LaGa₆Si in P4/mmm, tetragonal; r2SCAN+SOC; theoretical bandgap energy: 0.00 eV